Computed values

Q: What does HSE06-D3(BJ)//r²SCAN+rVV10 with a CCSD(T) cluster correction give for the etch step (*Si)SiBr3 → *SiBr + SiBr2(g) (SiBr2 leaving; once the site has reacted with 2 HBr) on (2×1) Si(100) with one hydrogen atom chemisorbed on each atom of the surface dimers (periodic slab with a lateral area of 1.18 nm²) (remark: r2SCAN+rVV10 missed its lab check on barriers; the saddle may be that of another motion)?
A: The ΔE‡ is 1.41 eV and the overall energy barrier (largest increase from any state to a subsequent one, including desorption) is 1.81 eV.

Q: What does rev-vdW-DF2//r²SCAN+rVV10 give for the reaction SiH2* → SiH* + H* (decomposition of an adsorbed fragment; the group's H moves to a surface Ge atom that is bonded to its site) bridging neighbouring atoms of two dimers in one row (Ge and Ge) on otherwise clean Ge (001)-2×1 surface with +1.5% in-plane lattice strain (2.64 nm² slab cell) (remark: r2SCAN+rVV10 missed its lab check on barriers; a state with two lone dangling bonds may have a lower, spin-polarized form)?
A: The barrier height is 0.75 eV and the E_a,rev is 0.64 eV.

Q: What does optB88-vdW//r²SCAN+rVV10 give for the reaction MoCl5 → MoCl4* + Cl* at a full inhibitor layer of butylphosphonic acid (bound by BuPO3H2 → PC4H10O3* + ½ H2; 5.7 per nm²) on bare (0001) face of ruthenium (lateral cell area: 1.57 nm²) (remark: not checked against measurements; from a constrained structure, not a true saddle; the adsorbed precursor is ionized, so this holds only at about one per cell; the inhibitors move aside, over an unknown barrier; the reference layer relaxed to a lower form)?
A: The transition-state energy relative to the adsorbed state is 5.97 eV.

Task: estimate the HSE06-D3(BJ)//r²SCAN+rVV10 with a CCSD(T) cluster correction result for the reaction O-SiH3* + H → O-SiH2* + H2 (hydrogen abstraction by a radical; following O-H* + SiH3(NiPr2) → O-SiH3* + HNiPr2; the grafted Si is bonded to one O of the surface) on α-cristobalite SiO2(101) slab with 4.9 single Si–OH groups per square nanometer of surface (periodic cell with a 1.63 nm² cross section) (remark: not checked against measurements).
Answer: barrier height ΔE‡ referenced to the adsorbed reactant state 0.05 eV, E_TS relative to the separated reactants 0.02 eV, E_a,rev (from adsorbed products) 0.59 eV and overall energy barrier including desorption (largest rise from any state to a subsequent one) 0.08 eV

Q: What does HSE06-D3(BJ)//r²SCAN+rVV10 give for the reaction O-H* + AlMe2Cl → O-AlMeCl* + CH4 (first ligand exchange) on hydroxylated monoclinic HfO2(-111), with 2.3 terminal OH and 2.3 bridging OH per nm² (periodic cell with a 1.31 nm² cross section) (remark: r2SCAN+rVV10 missed its lab check on barriers)?
A: The barrier height ΔE‡ referenced to the adsorbed reactant state is 0.69 eV, the E_TS relative to the separated reactants is -2.02 eV and the E_a,rev (from adsorbed products) is 1.69 eV.

Q: What does r²SCAN+rVV10 give for the etch step (*Ge)2(*GeH)Si(OH) + HF(g) + HF(g) → (*Ge)2(*GeH)SiF + HF(g) + H2O(g) (HF replacing OH, with a second HF as the proton's relay) on Si0.5Ge0.5(100) with Si–OH and Ge–H on every dimer, alternating between the two sides of the row (at the silicon atom that originally has one 1.66 Å Si-O bond and 2.39, 2.39 and 2.46 Å Si-Ge bonds, losing the 1.66 Å bond, 1.22 nm² per cell) (remark: this method missed its lab check on barriers; one random arrangement of the alloy)?
A: The ΔE‡ relative to the adsorbed reactants is 0.78 eV, the barrier height relative to the separated reactants is -0.43 eV, the reverse barrier height measured from the adsorbed product state is 0.90 eV and the overall energy barrier (largest increase from any state to a subsequent one, including desorption) is 0.95 eV.

Q: What does RPBE//r²SCAN+rVV10 give for the etch step (*N)2(*NH)Si(NH2) + H2O(g) → (*N)(*NH)Si(NH2)(OH) + *NH (H2O breaking the Si-N back bond (to *N)) on amorphous Si3N4 with 4.3 NH2 and 4.3 NH per nm² (at the Si that starts bonded to N at 1.71, N at 1.71, N at 1.81 and N at 1.85 Å, whose 1.85 Å bond breaks, 1.16 nm² cell) (remark: r2SCAN+rVV10 missed its lab check on barriers; a higher saddle may lie on the way; its edge-sharing tetrahedra may be unusually reactive; one patch of a glass that a learned potential made; one site of one small amorphous model; the surface is metastable, as it has a lower form)?
A: The ΔE‡ relative to the adsorbed reactants is 1.56 eV, the barrier height relative to the separated reactants is 1.37 eV and the E_a,rev is 2.79 eV.

Task: estimate the r²SCAN+rVV10 result for the reaction OH* + EtOH → OEt* + H2O (EtOH = ethanol) on amorphous MoO3 surface bearing 4.1 OH groups per square nanometer, a model of the native oxide on Mo metal (lateral cell area: 1.46 nm²) (remark: this method missed its lab check on barriers; one patch of a glass that a learned potential made).
Answer: transition-state energy relative to the adsorbed state 0.96 eV and TS energy relative to separated reactants -0.20 eV